1. Au3PO4 (space group P-3m1): HISS+SOC calculated VBM–CBM gap 0.00 eV
2. CaMgScIn (space group F-43m): MS2 calculated VBM–CBM gap 0.00 eV
3. Y$_{2}$IrSi (space group Amm2, no. 38), under uniaxial strain of +2% in the [001] direction: HSE calculated VBM–CBM gap 0.00 eV
4. zinc-blende beryllium monosulfide, -1.5% (111) biaxial strain, out-of-plane dimension fixed: HSE calculated VBM–CBM gap 4.05 eV; vs expt.: unstrained BeS (F-43m): band gap = 5.5 eV
5. Ti$_{4}$C$_{2}$AsP (space group P-6m2, no. 187): HISS calculated VBM–CBM gap 0.00 eV
6. CdNiC$_{2}$O$_{6}$ (space group R-3, no. 148): HSE calculated VBM–CBM gap 5.09 eV
7. SnSi$_{2}$Ge$_{3}$ (space group Cm, no. 8), (001) in-plane biaxial strain of +2%: HSE calculated VBM–CBM gap 0.59 eV
8. CaCdZn2S4 (space group Amm2), +1.5% uniaxial strain along [100]: HSE calculated VBM–CBM gap 2.79 eV